Simulation summary

compound	symmetry	system	experiment	method	remark	result
tetragonal SrCuO₂	-	-1.5% [001] uniaxial strain	-	HISS	-	DOS near EF (about ±0.2 eV) 0.135 states/eV per atom; strain energy 1.640 meV/atom; uniaxial stress σ (positive in tension) -2.756 GPa
hexagonal V₃FeCP₂	P6̄2m, #189	-	-	DFT-PBE	-	lattice constant a 9.347 angstrom; c 3.168 angstrom
orthorhombic Ti₄Co₃Ni	Amm2, #38	-	-	DFT-PBEsol	-	cell volume per atom 12.9 Å³/atom
orthorhombic NbSn₂	Fddd, #70	-	-	AM05	-	DOS near EF (about ±0.4 eV) 0.526 states/eV per atom
rhombohedral MnCr₂GeS₆	R3, #146	R3 configuration, 75% heteroatomic pairs	-	DFT-r2SCAN	-	DOS near EF (about ±0.4 eV) 0.289 states/eV per atom; spin polarization near the Fermi level 29.53 %; largest local spin magnetic moment μ_spin 4.205 Bohr magnetons; relative energy vs. the R3 ordering with 100% heteroatomic pairs 1.069 meV/atom
TiTe2	P63/mmc	-	TiTe2 (P-3m1): formation enthalpy -50.9 kcal/mol	r²SCAN+D3(BJ)	-	E_f -0.72 eV atom⁻¹
Ge2Si3	Imma	+1% biaxial strain in the (010) plane	-	DFT-r2SCAN	-	calculated minimum direct band gap 0.596 eV
Sc4CdCu2Zn	R-3m	+1.5% biaxial strain in the (0001) plane, other dimensions held	-	DFT-r2SCAN	-	DOS near EF (about ±0.2 eV) 0.727 states/eV per atom; strain energy 5.310 meV/atom; half-trace of the in-plane stress tensor (compression negative) 2.924 GPa
tetragonal ZrCoNi₆	P4/mmm, #123	-	-	MACE-MPA-0 (machine-learned potential)	-	E_f -0.15 eV atom⁻¹
orthorhombic Nb₁₆CuPt	Cmmm, #65	ε_biax = +2.4% in the (010) plane	-	HISS+SOC	-	calculated band gap 0.00 eV
monoclinic CsCuAs	C2/m, #12	-	-	HSE12s	-	DOS near EF (about ±0.2 eV) 0.308 states/eV per atom
trigonal BaMg₂P₂O₈	P3̄, #147	-	-	TASK	-	electron band mass 0.56 m0
C3H6N6O5	P21/c	at 6 GPa	-	HSE06+D3(BJ)	-	calculated band gap 2.99 eV
tetragonal SrMnSn	P4/nmm, #129	at p = 1 GPa	-	DFT-HSE06	-	largest local spin magnetic moment μ_spin 4.314 Bohr magnetons
TaNbC2	P-6m2	at 5 GPa	-	DFT-PBEsol	without LO-TO splitting	highest Γ-point phonon frequency 760 cm-1
Pd3Mg7	Im-3m	-	-	MS2	doubtful	DOS near EF (about ±0.4 eV) 0.371 states/eV per atom
orthorhombic NiCu₂Al₄	Cmmm, #65	using the IrCu₂Al₄ cell parameters	-	MS2	-	DOS near EF (about ±0.2 eV) 0.201 states/eV per atom
tetragonal LaAu₆Si₂	P4/mmm, #123	ε_biax = +0.8% in the (001) plane	-	DFT-HSE06	-	calculated band gap 0.00 eV
monoclinic C₄H₉N	P2₁/c, #14	+6.75% shear deformation between [100] and [010]	-	rev-vdW-DF2	doubtful: the cell may not be fully relaxed	electron band mass 2.29 m0
CdPd2Zn	Fm-3m	-	-	SCAN	-	E_f -0.45 eV atom⁻¹
trigonal Sr₃Mg₂Li₂As₄	P3̄m1, #164	-	-	DFT-r2SCAN	-	cell volume per atom 24.3 Å³/atom
orthorhombic Pb₂SnNb₃O₉	Cmmm, #65	-	-	DFT-r2SCAN	-	cell volume per atom 13.3 Å³/atom
hexagonal SrPdGa	P6̄2m, #189	-	-	AM05	-	E_f -0.56 eV atom⁻¹
tetragonal Ti₂Co₅NiAl₄	I4/mmm, #139	-	-	PET-OMat-S (machine-learned potential)	-	bulk modulus B 164 GPa
CS2	P42/mnm	at 0.5 GPa	-	HSE06+D3	-	calculated minimum direct band gap 3.842 eV
Ag3AuCd2O8	P-1	-3.6% biaxial strain in the (010) plane, other dimensions held	-	DFT-r2SCAN	-	calculated minimum direct band gap 1.071 eV
tetragonal BaZnCd₆	P4/mmm, #123	-	-	DFT-HSE06	-	cell volume per atom 26.4 Å³/atom
orthorhombic AuAg₄In	Cmmm, #65	-	-	PET-OMat-S (machine-learned potential)	-	Voigt–Reuss–Hill shear modulus 20.51 GPa; Young's modulus (Voigt–Reuss–Hill average) 57.00 GPa; Voigt-Reuss-Hill Poisson ratio ν_VRH 0.390; longitudinal wave speed cL in a polycrystal 3.196 km s⁻¹; shear sound speed (polycrystalline) 1.360 km s⁻¹; θD^el 172.9 K
orthorhombic ZrV₂C	Cmcm, #63	using the TaV₂C cell parameters	-	DFT-r2SCAN	-	average distance from each atom to its closest neighbor 2.230 angstrom; average distance from the Zr site to its 15 nearest neighbors 2.777 angstrom
trigonal InSnO₃	P3̄1m, #162	-	-	SevenNet-0 (machine-learned potential)	without LO-TO splitting	highest Γ-point phonon frequency 624 cm-1
cubic ordered Hf₀.₅Zr₀.₅Fe₂	F4̄3m, #216	+2% [001] uniaxial strain, lateral dimensions fixed	-	PBEsol+DMFT	-	largest paramagnetic-state d-shell local moment at long times 0.804 Bohr magnetons; max. d-shell μ_inst 1.972 Bohr magnetons; quasi-particle mass in units of the bare band mass 1.978
InGa6N5As2	R3m	-	-	DFT-r2SCAN	-	DOS near EF (about ±0.4 eV) 0.100 states/eV per atom